Ca2Co2Mg [#71]; BEEF-vdW; magnetization M: 0.31 μB/atom
La2Pt8P [Amm2], +2.4% uniaxial strain along [100], other dimensions held; r2SCAN meta-GGA; theoretical electronic band gap: 0.00 eV